OH-terminated amorphous Al2O3 (7.2 OH nm⁻²), reaction Mo(CO)6 → Mo(CO)5* + CO at a full inhibitor layer of ethanol (bound by EtOH + OH* → C2H5O* + H2O; 5.4 per nm²), surface cell area 1.11 nm²
functional: rev-vdW-DF2//r2SCAN+rVV10
remark: not checked against measurements; a higher saddle may lie on the way; a surface atom is drawn up, over an unknown barrier; an unconfirmed saddle; one patch of a glass that a learned potential made; the slab has a lower form
transition-state energy (relative to the separated reactants): 2.43 eV
activation barrier (from the adsorbed state): 2.91 eV

pristine W(110), reaction Ta(NMe2)5 → Ta(NMe2)4* + NMe2* (Ta(NMe2)5 = pentakis(dimethylamido)tantalum) at a full inhibitor layer of butanethiol (bound by BuSH → C4H9* + S* + ½ H2; 2.7 per nm²), less one molecule per cell,, surface cell area 1.48 nm²
functional: optB88-vdW//r2SCAN+rVV10
remark: not checked against measurements; from a constrained structure, not a true saddle; the inhibitors move aside, over an unknown barrier
transition-state energy (relative to the separated reactants): -0.22 eV
activation barrier (from the adsorbed state): 1.23 eV
shift of the transition-state energy by the inhibitor (inhibited less uninhibited surface, each at its best site): 1.73 eV

α-cristobalite SiO2(101) with a surface fluorine density of 4.9 nm⁻², etch step (*O)SiF3 + HF(g) + HF(g) → *OH + HF(g) + SiF4(g) (HF breaking the last Si-O back bond, with a second HF as the proton's relay; once the site has reacted with 2 HF), cell area 1.63 nm²
functional: HSE06-D3(BJ)//r2SCAN+rVV10 with a ωB97M-V cluster correction
remark: r2SCAN+rVV10 missed its lab check on barriers
transition-state energy (relative to the separated reactants): 0.58 eV
reverse barrier (from the adsorbed products): 1.26 eV

a-Si3N4 slab terminated by NH2 (4.3 nm⁻²) and NH (4.3 nm⁻²), reaction N-H* + Hf(NMe2)4 → N-Hf(NMe2)3* + HNMe2 (Hf(NMe2)4 = tetrakis(dimethylamido)hafnium) at a full inhibitor layer of trichloro(propyl)silane (bound by Si(nPr)Cl3 + H* → SiC3H7Cl2* + HCl; 2.6 per nm²), surface cell area 1.16 nm²
functional: rev-vdW-DF2//r2SCAN+rVV10
remark: not checked against measurements; an unconfirmed saddle; its edge-sharing tetrahedra may be unusually reactive; one patch of a glass that a learned potential made; the slab has a lower form
transition-state energy (relative to the separated reactants): 1.88 eV
activation barrier (from the adsorbed state): 2.57 eV
shift of the transition-state energy by the inhibitor (inhibited less uninhibited surface, each at its best site): 2.51 eV

bare Mo(110), reaction Mo(NMe2)4 → C8H23MoN4* + H* (by C-H scission; Mo(NMe2)4 = tetrakis(dimethylamido)molybdenum) at a full inhibitor layer of butanethiol (bound by BuSH → C4H9S* + ½ H2; 5.9 per nm²), 1.54 nm² cell
functional: rev-vdW-DF2//r2SCAN+rVV10
remark: not checked against measurements; a structure isn't fully relaxed; from a constrained structure, not a true saddle; its electronic state is in doubt; the inhibitors move aside, over an unknown barrier
transition-state energy (relative to the separated reactants): 6.73 eV
activation barrier (from the adsorbed state): 7.14 eV
shift of the transition-state energy by the inhibitor (inhibited less uninhibited surface, each at its best site): 10.27 eV

amorphous HfO2 with 6.7 OH per nm², reaction O-H* + Hf(OtBu)4 → O-Hf(OtBu)3* + tBuOH (Hf(OtBu)4 = tetrakis(tert-butoxo)hafnium) at a full inhibitor layer of butanethiol (bound by BuSH + OH* → C4H9S* + H2O; 3.3 per nm²), less one molecule per cell,, 1.19 nm² cell
functional: r2SCAN+rVV10
remark: not checked against measurements; an unconfirmed saddle; one patch of a glass that a learned potential made
transition-state energy (relative to the separated reactants): -0.71 eV
shift of the transition-state energy by the inhibitor (inhibited less uninhibited surface, each at its best site): 1.37 eV

OH-terminated amorphous Ta2O5 (4.7 OH nm⁻²), reaction O-H* + HfCp(OMe)3 → O-Hf(C5H5)(OMe)2* + MeOH (HfCp(OMe)3 = (cyclopentadienyl)trimethoxohafnium), surface cell area 1.27 nm²
functional: optB88-vdW//r2SCAN+rVV10
remark: r2SCAN+rVV10 missed its lab check on barriers; one patch of a glass that a learned potential made; the slab has a lower form
transition-state energy (relative to the separated reactants): -1.75 eV

pristine Ru(0001), reaction Ru(tmm)(CO)3 → Ru(tmm)(CO)2* + CO* (Ru(tmm)(CO)3 = tricarbonyl(trimethylenemethane)ruthenium) at a full inhibitor layer of trimethylamine (bound by NMe3 → C3H8N* + ½ H2; 3.2 per nm²), surface cell area 1.57 nm²
functional: rev-vdW-DF2//r2SCAN+rVV10
remark: not checked against measurements; other bonds change too; the inhibitors move aside, over an unknown barrier; the top may be a constrained point on the way into the layer
transition-state energy (relative to the separated reactants): 1.00 eV
shift of the transition-state energy by the inhibitor (inhibited less uninhibited surface, each at its best site): 4.33 eV

bare (100) face of TiN, reaction [C4H9O3P]H* + MoOCl4 → [C4H9O3P]MoOCl3* + HCl at a full inhibitor layer of butylphosphonic acid (bound by BuPO3H2 → PC4H10O3* + ½ H2; 5.6 per nm²), less one molecule per cell,, surface cell area 1.78 nm²
functional: rev-vdW-DF2//r2SCAN+rVV10
remark: not checked against measurements
transition-state energy (relative to the separated reactants): 0.32 eV
reaction energy (from the separated reactants to the adsorbed products): -0.88 eV
reaction energy (from the separated reactants to the separated products): -0.45 eV